formula  symmetry  functional  lowest Γ-point phonon frequency excluding acoustic modes (imaginary reported as negative) [cm⁻¹]
ISi₂Y₃  P3̄m1  PBEsol  69.94
Al₂NiRu  P4/mmm  r2SCAN  169.6
CdI₄Mg  C2/m  PET-OMat-S+D3(BJ) (machine-learned potential)  45.35
AgCuGeSe₃  Cm  MACE-MPA-0 (machine-learned potential)  40.16
As₄In₅Sb  I4̄m2  PET-MAD-S 1.6+D3(BJ) (machine-learned potential)  39.14
CNNbTa  Cm  PET-MAD-S 1.6 (machine-learned potential)  171.0
Ga₃In₂P₅  Cm  PET-MAD-S 1.6 (machine-learned potential)  65.20
CuNiTiZn  P4mm  PBE  136.4